We ran GW (G0W0 from PBE) on PbFBr (P4/nmm) and found that its calculated min. direct gap is 4.009 eV.
We ran AM05 on orthorhombic ordered WSi1.5Ge0.5 (Amm2) and found that its average volume per atom is 14 Å^3/atom.